Computed values

formula; symmetry; case; functional; result
BN; F-43m; interstitial Ni, neutral; r²SCAN; Ni–B distance (4th nearest B atom) 1.99 Å
zinc-blende BP; -; Ni interstitial defect, neutral charge state; PBEsol; "separation between the nickel atom and each of its 4 nearest boron atoms 2.04 Å; harmonic nickel–boron stretch constant for the 4 closest boron atoms 6.7 eV/Å²; separation between the nickel atom and each of its 6 nearest phosphorus atoms 2.32 Å; harmonic nickel–phosphorus stretch constant for the 6 closest phosphorus atoms 3.0 eV/Å²"
cubic BAs; F-43m; interstitial Ni, neutral; PBEsol; "separation between the nickel atom and each of its 4 nearest boron atoms 2.11 Å; harmonic nickel–boron stretch constant for the 4 closest boron atoms 4.0 eV/Å²; separation between the nickel atom and each of its 6 nearest arsenic atoms 2.45 Å; harmonic nickel–arsenic stretch constant for the 6 closest arsenic atoms 2.8 eV/Å²"